Computed values

When a (111̄)-oriented surface of CuInTeS (space group Cc) is calculated with r²SCAN+rVV10, the surface energy is 0.55 J/m2.
When a (001)-oriented surface of Nb₃Cu (space group P4/nmm) is calculated with DFT-r2SCAN, the surface energy is 2.11 J/m2.
When a (101̄2)-oriented surface of HfZr₂ (space group P6/mmm) is calculated with DFT-r2SCAN, the surface energy is 2.09 J/m2.
When the (221) surface of Au3VTe4 (space group P-43m) is calculated with r²SCAN+rVV10 (remark: may be polar), the surface energy is 0.51 J/m2.
We ran DFT-r2SCAN on a (211)-oriented surface of Mg₄W₁₃Ru₁₂ (space group I4̄3m) and found that its surface energy is 2.77 J/m2.
When a (302)-oriented surface of CuGaTeSe (space group I2₁2₁2₁) is calculated with r²SCAN+rVV10, the surface energy is 0.56 J/m2.
We ran DFT-r2SCAN on the (100) surface of Na7Li (space group P4/mmm) and found that its surface energy is 0.25 J/m2.
When the (101) surface of Ba3SiO5 (space group I4/mcm) is calculated with DFT-r2SCAN, the surface energy is 0.80 J/m2.